At the DFT-r2SCAN level, an Al–F defect pair ($\mathrm{Al_{Ga}}$–$\mathrm{F_{i}}$) in GaN (charge +1, Cs symmetry, local vibrational mode: the 7th highest of 7, in a phonon gap) shows a fraction of the mode's kinetic energy localized on the defect's Al atom of 0.46, a normalized kinetic energy distribution (KED) weight in the mode for a neighboring N atom 1.87 Å away from the defect's Al of 0.09, a fractional contribution to the mode's kinetic energy from the larger contributor of 2 nitrogen atoms 1.85 Å from the defect's aluminum of 0.03, a normalized kinetic energy distribution (KED) weight in the mode for a neighboring N atom 1.53 Å away from the defect's F of 0.03, a KE(N)/KE(mode) for N at 1.85 Å from defect Al (lower ratio of 2 such atoms) of 0.03 and a fraction of the mode's kinetic energy localized on the defect's F atom of 0.02.
At the DFT-r2SCAN level, a C–Ga defect pair ($\mathrm{C_{Al}}$–$\mathrm{Ga_{Al}}$) in α-Al$_{2}$O$_{3}$ (charge +1, C1 symmetry, local vibrational mode: the 3rd highest of 3, mostly of atoms other than the defect's C) shows a fractional contribution to the mode's kinetic energy from the larger contributor of 2 oxygen atoms 1.30 Å from the defect's carbon of 0.33, a KE(O)/KE(mode) for O at 1.30 Å from defect C (lower ratio of 2 such atoms) of 0.33 and a normalized kinetic energy distribution (KED) weight in the mode for a neighboring O atom 1.29 Å away from the defect's C of 0.33.
According to DFT-r2SCAN, B on Si's site next to S on O's site in alpha-quartz SiO2 (P3221) (charge +2, C1 symmetry, local vibrational mode: the highest of 2) has a fraction of the mode's kinetic energy localized on the defect's B atom of 0.64, a normalized kinetic energy distribution (KED) weight in the mode for a neighboring O atom 1.33 Å away from the defect's B of 0.19, a normalized kinetic energy distribution (KED) weight in the mode for a neighboring O atom 1.34 Å away from the defect's B of 0.12 and a polar angle θ of the displacement relative to c (defect B) of 59 deg.
According to DFT-r2SCAN, a Sb–N defect pair ($\mathrm{Sb_{Si}}$–$\mathrm{N_{i}}$) in Si (charge +2, Cs symmetry, local vibrational mode: the highest of 2, mainly a stretch of Si-N) has a fraction of the mode's kinetic energy localized on the defect's N atom of 0.73, a squared amplitude of the normalized mass-weighted eigenvector on a Si atom 1.70 Å from the defect N of 0.24, a squared amplitude of the normalized mass-weighted eigenvector on a Si atom 1.75 Å from the defect N of 0.03 and an angular deviation from ⟨100⟩ of the motion of the nitrogen atom in the defect of 16 deg.
According to DFT-r2SCAN, a N–N defect pair ($\mathrm{N_{O}}$–$\mathrm{N_{O}}$) in InGaZnO$_{4}$ (#10) (Ga and Zn ordered in rows, charge +1, Ci but nearly C2h symmetry, local vibrational mode: the highest of 3 found about its light atoms, mainly a stretch of N-N) (remark: the defect has a further local mode, which wasn't calculated) has a fraction of the mode's kinetic energy on one of the two N atoms of the defect of 0.50 and a fraction of the mode's kinetic energy on the other of the two defect N atoms of 0.50.
At the DFT-r2SCAN level, a C–C defect pair ($\mathrm{C_{N}}$–$\mathrm{C_{Si}}$) in beta-Si$_{3}$N$_{4}$ (charge 0, Cs symmetry, local vibrational mode: the highest of 3, in a phonon gap) (remark: may lie within the host's longitudinal optical band) shows a highest single-atom kinetic energy fraction of the mode among 3 N neighbors at 1.55 Å from the defect C atom of 0.24, a mode localization (kinetic energy fraction) on the defect's C atom closest to N of 0.20, a fractional contribution to the mode's kinetic energy from the 2nd largest contributor of 3 nitrogen atoms 1.55 Å from the defect's carbon of 0.12, a proportion of the vibrational mode's kinetic energy localised on the defect carbon lying closest to carbon of 0.06, a kinetic energy distribution (KED) fraction for the 3rd most contributing of 3 N atoms located 1.55 Å from the defect C of 0.05 and a squared amplitude of the normalized mass-weighted eigenvector on a Si atom 1.86 Å from the defect C of 0.04.
At the DFT-r2SCAN level, the Si self-interstitial in 4H-SiC (4H polytype, charge 0, Cs symmetry, local vibrational mode: the 4th highest of 4 found about its light atoms, mostly of atoms other than the defect's Si, in a phonon gap) (remark: further local modes may be missing) shows a squared amplitude of the normalized mass-weighted eigenvector on a C atom 1.77 Å from the defect Si of 0.24, a fraction of the mode's kinetic energy on a C atom 2.03 Å from the defect's Si atom (larger fraction of 2 such atoms) of 0.20, a squared amplitude of the normalised mass-weighted eigenvector on a C atom 2.03 Å from the defect Si, smaller of 2 such values of 0.10, a squared amplitude of the mode's normalized mass-weighted eigenvector on one Si atom 2.14 Å from the defect's Si of 0.05, a kinetic energy fraction of the mode localized on a C atom near the defect of 0.03 and a kinetic-energy fraction of the mode carried by the higher-contributing of 2 Si atoms 2.55 Å from the defect's Si of 0.02.
At the DFT-r2SCAN level, a C–Zn defect pair ($\mathrm{C_{O}}$–$\mathrm{Zn_{Ga}}$) in monoclinic Ga$_{2}$O$_{3}$ (charge +3, at a 4-fold site of Ga and a 3-fold site of O, C1 symmetry, local vibrational mode: the 3rd highest of 3, mostly of atoms other than the defect's C) shows a normalized kinetic energy distribution (KED) weight in the mode for a neighboring O atom 1.31 Å away from the defect's C of 0.40, a normalized kinetic energy distribution (KED) weight in the mode for a neighboring O atom 1.29 Å away from the defect's C of 0.31 and a normalized kinetic energy distribution (KED) weight in the mode for a neighboring O atom 1.27 Å away from the defect's C of 0.28.